First-principles data

At the PBE+D3(BJ) level, Ga4Te2SeS [Cm] shows a ΔEf of -0.45 eV atom⁻¹.

According to LDA, Sn4Ge7Si [P3m1, #156] has a ΔEf of 0.09 eV atom⁻¹.

According to GGA-PBE, LaBiAl2O6 [R32, #155] has a ΔEf of -2.63 eV atom⁻¹.

At the GGA-PBE level, PrCr4Ge2 [P42/mnm, #136] shows a ΔEf of -0.04 eV atom⁻¹.